Task: estimate the DD-PBE0 on HSE06 geometries result for an oxygen substitutional on nitrogen complexed with a zinc substitutional on aluminum in AlN (charge +1, spin 1/2, about Cs symmetry, nucleus: N with 4 Al at 1.89 Å, 2.95 Å from the atom with the most spin, mean of 2 alike).
Answer: ¹⁴N isotropic hyperfine coupling constant 1.86 MHz, ¹⁴N dipolar HFCC A<sub>dip</sub> (A∥ = A<sub>iso</sub> + 2A_dip) 2.47 MHz, ¹⁴N quadrupole coupling constant e²qQ/h 0.32 MHz and integrated spin magnetization in the atom's Voronoi volume 0.044 electrons